Computed values

Crystal	Case	Theory	Remark	Result
α-cristobalite SiO2(101) with 4.9 single silanols per nm²	reaction Hf-O-H* + SiMe3(NMe2) → Hf-O-SiMe3* + HNMe2 (next cycle's ligand exchange; following O-H* + HfCl4 → O-HfCl3* + HCl and then O-HfCl3* + H2O → O-HfCl2(OH)* + HCl and then O-HfCl2(OH)* + H2O → O-HfCl(OH)2* + HCl and then O-HfCl(OH)2* + H2O → O-Hf(OH)3* + HCl; the grafted Hf is bonded to one O and one OH of the surface), 1.63 nm² cell	RPBE//r²SCAN+rVV10	not checked against measurements	precursor-state adsorption energy before reaction (negative = bound) 0.23 eV; net reaction energy including product desorption, from separated reactants to separated products -0.66 eV; reaction energy from separated reactants to adsorbed products, before desorption -0.46 eV; desorption energy of the volatile product -0.20 eV
Si(111) with every top Si atom bearing a single H	etch step (*Si)3SiH + MeOH(g) → (*Si)3Si(OCH3) + H2(g) (MeOH replacing H), cell area 1.15 nm²	ωB97M-V//r²SCAN+rVV10	not checked against measurements	adsorption energy of the unreacted molecule (negative = exothermic) -0.21 eV; reaction energy ΔE = E(separated products) − E(separated reactants) -0.67 eV; reaction energy from the separated reactants to the adsorbed products, before desorption -0.73 eV; energy to desorb the gaseous product 0.06 eV